First-principles data

Task: estimate the r²SCAN result for Ga6ScY [P4/mmm, No. 123].
Answer: N(E_F) 0.43 per eV per atom

Task: estimate the r²SCAN result for InAg3Mg [P21/c, No. 14].
Answer: N(E_F) 0.31 per eV per atom

Task: estimate the r²SCAN result for SnPd8As2 [C2/m, No. 12].
Answer: N(E_F) 0.42 per eV per atom

Q: What does r²SCAN give for Co2AsP [P21/m, No. 11]?
A: The N(E_F) is 0.31 per eV per atom.